When a neutral H interstitial in VNbMo2O10 (P4mm) (28-atom cell, from the pure elements) is calculated with r²SCAN, the E_form is 1.46 eV. We ran HSE on a neutral Sb vacancy in La4SbN2 (P21/m) (28-atom cell, from the pure elements) (remark: doubtful: it includes the strain energy of another functional's geometry) and found that its E_form is 3.78 eV. When a neutral vacancy on the oxygen sublattice (V_O) (site 6 of 8) in NbTi3O8 (niobium titanium oxide) (#8) (36-atom supercell, elemental reference states) is calculated with GGA-PBEsol, the E_form is 5.28 eV. We ran PET-OMAD-S (machine-learned potential) on a neutral vacancy on the hafnium sublattice (V_Hf) (site 3 of 3) in Hf5TiC6 (hafnium titanium carbide) (#123) (48-atom supercell, elemental reference states) and found that its E_form is 9.46 eV. When a neutral vacancy on the platinum sublattice (V_Pt) (site 3 of 3) in Pt-Ag compound Pt5Ag3 (#65) (Pt-rich environment, 32 atoms per supercell) is calculated with GGA-PBEsol, the E_form is 1.16 eV. When a neutral nickel-on-magnesium antisite defect (Ni_Mg) (next to 3 Hf, 1 Mg and 12 Ni) in Mg-Hf-Ni compound Mg3HfNi8 (#8) (36-atom supercell, elemental reference states) is calculated with HSE (remark: doubtful: it includes the strain energy of another functional's geometry), the E_form is 0.73 eV. We ran SG4 on a neutral vacancy on the molybdenum sublattice (V_Mo) in Nb-Mo compound Nb3Mo2 (#139) (Mo-rich environment, 25 atoms per supercell) and found that its E_form is 3.20 eV. We ran GGA-PBEsol on a neutral interstitial helium atom (He_i) in Ir3B2 (iridium boride) (#43) (Ir-rich environment, 30 atoms per supercell) and found that its E_form is 3.80 eV. When a neutral Ag-on-Sb antisite (site 3 of 3) in Sr2PdAg3Sb4 (P-4m2) (40-atom cell, from the pure elements) is calculated with GGA-PBEsol, the E_form is 1.42 eV. We ran GGA-PBEsol on a neutral ruthenium-on-cobalt antisite defect (Ru_Co) (next to 8 Al, 4 Co and 2 Ru) in Ru-Co-Al compound RuCoAl2 (#25) (24-atom supercell, elemental reference states) and found that its E_form is -0.04 eV. When a neutral calcium-on-gallium antisite defect (Ca_Ga) (site 2 of 3) in Ca-Ga compound Ca5Ga3 (#69) (Ga-rich environment, 32 atoms per supercell) is calculated with HSE (remark: doubtful: it includes the strain energy of another functional's geometry), the E_form is 2.89 eV. We ran optB86b-vdW on a neutral vacancy on the selenium sublattice (V_Se) in LiZn2GaSe4 (lithium zinc gallium selenide) (#121) (40-atom supercell, elemental reference states) (remark: doubtful: it includes the strain energy of another functional's geometry) and found that its E_form is 2.77 eV. We ran MACE-MPA-0 (machine-learned potential) on a neutral vanadium-on-molybdenum antisite defect (next to 6 S) in Mo3VS6Se2 (#8) (24-atom supercell, elemental reference states) (remark: doubtful: it includes the strain energy of another functional's geometry) and found that its E_form is -0.09 eV. We ran r2SCAN+rVV10 on a neutral molybdenum-on-tantalum antisite defect (Mo_Ta) (site 2 of 2) in ZrTa2MoS8 (zirconium tantalum molybdenum sulfide) (#25) (24-atom supercell, elemental reference states) and found that its E_form is 0.84 eV. When a neutral tantalum-on-molybdenum antisite defect (Ta_Mo) (site 2 of 4) in Ta-Mo compound TaMo3 (#123) (Mo-rich environment, 32 atoms per supercell) is calculated with r²SCAN, the E_form is -0.09 eV. When a neutral vacancy on the tellurium sublattice (V_Te) (6-fold site) in ordered BiSbSe1.5Te1.5 (#12) (30-atom supercell, elemental reference states) is calculated with HSE06+D3(BJ) (remark: doubtful: it includes the strain energy of another functional's geometry), the E_form is 2.63 eV. We ran HSE on a neutral Sn interstitial in SnGe4Si7 (P3m1) (36-atom cell, from the pure elements) (remark: doubtful: it includes the strain energy of another functional's geometry) and found that its E_form is 3.83 eV. When a neutral vacancy on the copper sublattice (V_Cu) (next to 10 Cu and 2 Si) in Cu7Si (copper silicide) (#225) (Si-rich environment, 32 atoms per supercell) is calculated with GGA-PBEsol, the E_form is 1.00 eV. We ran DFT-LDA on a neutral Se vacancy (site 1 of 2) in Sn5HgSe6 (C2/m) (36-atom cell, from the pure elements) and found that its E_form is 0.74 eV. When a neutral gallium interstitial (Ga_i) in ordered GaTe0.5Se0.125S0.375 (#6) (32-atom supercell, elemental reference states) is calculated with rVV10 (remark: doubtful), the E_form is 0.93 eV. When a neutral Ge-on-Ga antisite in Mn4GaGe3 (R3) (32-atom cell, from the pure elements) is calculated with r²SCAN (remark: doubtful: it includes the strain energy of another functional's geometry), the E_form is 0.07 eV. We ran HSE on a neutral vacancy on the cobalt sublattice (V_Co) in Co4InSe8 (cobalt indium selenide) (#216) (26-atom supercell, elemental reference states) (remark: doubtful: it includes the strain energy of another functional's geometry) and found that its E_form is 3.67 eV. We ran GGA-PBEsol on a neutral Mg vacancy in MgY3C (Pm-3m) (40-atom cell, from the pure elements) and found that its E_form is 1.51 eV. We ran GGA-PBEsol on a neutral vacancy on the germanium sublattice (V_Ge) (site 1 of 4) in Ge3C2 (#119) (Ge-rich environment, 50 atoms per supercell) and found that its E_form is 4.24 eV. When a neutral O vacancy (4-fold site) in CaH2O2 (P21/c) (40-atom cell, from the pure elements) is calculated with GGA-PBEsol, the E_form is 4.01 eV. When a neutral scandium-on-tin antisite defect (Sc_Sn) in Sc-Ru-Pt-Sn compound ScRuPtSn (#119) (32-atom supercell, elemental reference states) is calculated with r²SCAN, the E_form is -0.86 eV. When a neutral vacancy on the calcium sublattice (V_Ca) in Ca-Y-Pd compound CaY2Pd (#123) (32-atom supercell, elemental reference states) is calculated with r2SCAN+rVV10, the E_form is 1.20 eV. When a neutral vacancy on the astatine sublattice (V_At) in a sheet of CdAt2 (At-rich environment, 36 atoms per supercell) is calculated with GGA-PBEsol, the E_form is 2.10 eV. When a neutral Sn vacancy (site 1 of 3) in Sn3GeSi6 (Cm) (30-atom cell, from the pure elements) is calculated with SevenNet-l3i5 (machine-learned potential), the E_form is 2.29 eV. We ran GGA-PBEsol on a neutral vacancy on the aluminum sublattice (V_Al) in ordered In0.5Al0.5Se (#9) (32-atom supercell, elemental reference states) and found that its E_form is 2.15 eV. When a neutral Zr-on-Y antisite (site 2 of 2) in Y2MnZrS6 (R3) (30-atom cell, from the pure elements) is calculated with DFT-LDA (remark: doubtful: it includes the strain energy of another functional's geometry), the E_form is 1.83 eV. We ran BEEF-vdW on a neutral vacancy on the copper sublattice (V_Cu) in Ta-Ru-Cu compound Ta3Ru4Cu (#47) (32-atom supercell, elemental reference states) (remark: doubtful: it includes the strain energy of another functional's geometry) and found that its E_form is 1.61 eV.